Task: estimate the BEEF-vdW result for hafnium-site tungsten in tetragonal ZnZrHfMg (P4mm) (substituted fraction x = 1/8).
Answer: density of states within about 0.4 eV of the Fermi level 0.735 states/eV per atom

Task: estimate the PBEsol result for La2TaIr3Si4 (P-4m2).
Answer: density of states within about 0.4 eV of the Fermi level 0.579 states/eV per atom

Q: What does r2SCAN give for Cd substituting for Mg (13-fold site) in Mg2Hf2Pt3 (R3m) (1 in 8)?
A: The density of states within about 0.4 eV of the Fermi level is 0.327 states/eV per atom.

Q: What does HSEsol give for monoclinic Y6P5As (C2/m)?
A: The density of states within about 0.4 eV of the Fermi level is 0.067 states/eV per atom.